Calculations on LiRbCl2 in P4/nmm, No. 129 with r2SCAN+D3(BJ) yield an effective mass of electrons of 0.43 m0.
With DFT-r2SCAN, we obtain for Na3Li5S4 in Pm an effective mass of electrons of 0.39 m0.
Calculations on IrRhP2S2 in P21 with r2SCAN-L (remark: doubtful) yield an effective mass of electrons of 1.56 m0.
Calculations on TiSi4C5 in Imm2, No. 44 with DFT-r2SCAN yield an effective mass of electrons of 0.39 m0.
Calculations on BaAsH in P2_1/m, No. 11 with PBEsol+SOC (remark: doubtful: the gap is so narrow that the bands may be inverted) yield an effective mass of electrons of 0.40 m0.
With rev-vdW-DF2, we obtain for PbSb2O6-type CaSb2O6 in P-31m an effective mass of electrons of 0.39 m0.
With AM05, we obtain for CdHgBe2Te4 in P3m1 an effective mass of electrons of 0.09 m0.
Calculations on Hg2AsI2 in P-1, No. 2 with rVV10 yield an effective mass of electrons of 0.36 m0.
Calculations on AlGaZnSeS2Te in P1, No. 1 with HISS (remark: doubtful) yield an effective mass of electrons of 0.25 m0.
Calculations on BiRuTiLi in F-43m, No. 216 with AM05 yield an effective mass of electrons of 0.39 m0.
Calculations on ZnCd2MgO4 in Imma, No. 74 with DFT (LDA) (remark: doubtful: the gap is so narrow that the bands may be inverted) yield an effective mass of electrons of 0.16 m0.
With DFT (LDA), we obtain for PbB2SnO6 in R-3, No. 148 an effective mass of electrons of 0.52 m0.
With DFT (LDA), we obtain for ZnMgLi2Sb2 in P-4m2, No. 115 (remark: doubtful) an effective mass of electrons of 0.16 m0.
With DFT-PBEsol, we obtain for InZnCsBr5Cl in P1, No. 1 an effective mass of electrons of 0.56 m0.
Calculations on CaCd2Zn2Te5 in Imm2 with DFT-r2SCAN yield an effective mass of electrons of 0.14 m0.
Calculations on Zn3Mg2O5 in Imm2, No. 44 with r2SCAN+D3(BJ)-ATM yield an effective mass of electrons of 0.28 m0.
Calculations on Sn2Pb2S3Se in R-3m, No. 166 with AK13 (remark: doubtful) yield an effective mass of electrons of 0.23 m0.
With GAM, we obtain for CdScCsBr6 in P312, No. 149 (remark: doubtful) an effective mass of electrons of 1.35 m0.
Calculations on RhKSe2 in R-3m, No. 166 with revTPSS yield an effective mass of electrons of 0.31 m0.
Calculations on BiMgAsO4 in Cm, No. 8 with DFT-PBEsol yield an effective mass of electrons of 0.49 m0.
Calculations on Cd2Sn2SeTe3 in Pm, No. 6 with DFT-PBEsol (remark: doubtful) yield an effective mass of electrons of 0.22 m0.
Calculations on AgBO2 in I-42d, No. 122 with DFT-HSE06 yield an effective mass of electrons of 0.48 m0.
With DFT-PBEsol, we obtain for LiZn2GaO4 in I-42m an effective mass of electrons of 0.27 m0.
Calculations on Cd3HgS3Se in Pm with DFT-PBEsol yield an effective mass of electrons of 0.06 m0.